DFT results

We ran r²SCAN on CoSc9Ga2Ta3Nb9O48 in P1, triclinic and found that its rigidity modulus is 73 GPa and its Young's modulus (Y) is 195 GPa.

When Al3AsSe6 in P31m, trigonal is calculated with r2SCAN+rVV10, the rigidity modulus is 18 GPa and the Young's modulus (Y) is 44 GPa.

We ran r²SCAN on AlB4 in Pnma, orthorhombic and found that its rigidity modulus is 113 GPa and its Young's modulus (Y) is 282 GPa.

When KTcO3 in Pm-3m, cubic is calculated with r2SCAN+rVV10, the rigidity modulus is 126 GPa and the Young's modulus (Y) is 315 GPa.

When TiMo2Al5Si in C2 is calculated with r²SCAN, the rigidity modulus is 41 GPa and the Young's modulus (Y) is 113 GPa.

We ran r²SCAN on Zr2NbGe2 in P4/mbm, tetragonal and found that its rigidity modulus is 97 GPa and its Young's modulus (Y) is 240 GPa.

We ran r2SCAN+rVV10 on La2GaN3 in C2/c, monoclinic and found that its rigidity modulus is 67 GPa and its Young's modulus (Y) is 173 GPa.

When Sr2BiAlO6 in P21/c is calculated with r²SCAN, the rigidity modulus is 76 GPa and the Young's modulus (Y) is 197 GPa.

We ran GGA-PBEsol on TmV17B36 in P6/mmm and found that its rigidity modulus is 253 GPa and its Young's modulus (Y) is 589 GPa.

When Sr16CuCo7Mo8O48 in P-1 is calculated with r2SCAN+U, the rigidity modulus is 58 GPa and the Young's modulus (Y) is 153 GPa.

When MnCo2Ir5 in Amm2, orthorhombic is calculated with r²SCAN, the rigidity modulus is 129 GPa and the Young's modulus (Y) is 334 GPa.

When SrSO4 in I41/a, tetragonal is calculated with r²SCAN, the rigidity modulus is 31 GPa and the Young's modulus (Y) is 82 GPa. Measurements on SrSO4 (celestite, Pnma) find a shear modulus of 21.4 GPa (isotropic polycrystalline average).

When CoNi3Pt2 in Pm is calculated with r²SCAN, the rigidity modulus is 97 GPa and the Young's modulus (Y) is 252 GPa.

When Sc2ThN3 in P-3m1 is calculated with r²SCAN, the rigidity modulus is 116 GPa and the Young's modulus (Y) is 287 GPa.

We ran r²SCAN on GeSiS4 in I-4, tetragonal and found that its rigidity modulus is 19 GPa and its Young's modulus (Y) is 46 GPa.

We ran r²SCAN on ReOs3Ir3 in R3m, rhombohedral and found that its rigidity modulus is 234 GPa and its Young's modulus (Y) is 587 GPa.

When BaNd2Ir2H12Te in P-3m1, trigonal is calculated with r²SCAN, the rigidity modulus is 31 GPa and the Young's modulus (Y) is 78 GPa.

We ran r²SCAN on SnV2O4 in P1, triclinic and found that its rigidity modulus is 18 GPa and its Young's modulus (Y) is 45 GPa.

When Ti10V2Mo4N15 in I4/mmm, tetragonal is calculated with r²SCAN, the rigidity modulus is 184 GPa and the Young's modulus (Y) is 458 GPa.

We ran r²SCAN on Ag2GeS3 in Cmc21, orthorhombic and found that its rigidity modulus is 14 GPa and its Young's modulus (Y) is 40 GPa.

When MoB6O12 in R-3, rhombohedral is calculated with r2SCAN+rVV10, the rigidity modulus is 30 GPa and the Young's modulus (Y) is 77 GPa.

When Zr7Ni4Pd21 in P63/mmc, hexagonal is calculated with r²SCAN, the rigidity modulus is 79 GPa and the Young's modulus (Y) is 207 GPa.

We ran r²SCAN on Nb2Ni5Cu in Pmm2, orthorhombic and found that its rigidity modulus is 81 GPa and its Young's modulus (Y) is 216 GPa.

We ran r2SCAN+rVV10 on Cs2LiY3Se6 in P321, trigonal and found that its rigidity modulus is 18 GPa and its Young's modulus (Y) is 44 GPa.

When Mg2Ti3O8 in P4332, cubic is calculated with r²SCAN, the rigidity modulus is 54 GPa and the Young's modulus (Y) is 141 GPa.

When CaAl3 in P63/mmc, hexagonal is calculated with r²SCAN, the rigidity modulus is 37 GPa and the Young's modulus (Y) is 93 GPa.

We ran r2SCAN+rVV10 on BaP2N4 in P6322 and found that its rigidity modulus is 81 GPa and its Young's modulus (Y) is 209 GPa.

We ran r2SCAN+U on K2MoSi3O9 in P-1 and found that its rigidity modulus is 40 GPa and its Young's modulus (Y) is 103 GPa.

We ran r²SCAN on TbCu2In in Fm-3m and found that its rigidity modulus is 44 GPa and its Young's modulus (Y) is 114 GPa.

We ran r2SCAN+rVV10 on Nb4Mo10P7S14 in P321, trigonal and found that its rigidity modulus is 24 GPa and its Young's modulus (Y) is 65 GPa.

When Zn7MnV16O48 in C2/m is calculated with r²SCAN, the rigidity modulus is 38 GPa and the Young's modulus (Y) is 94 GPa.

When Li2BeGeSe4 in I-4, tetragonal is calculated with r2SCAN+rVV10, the rigidity modulus is 21 GPa and the Young's modulus (Y) is 55 GPa.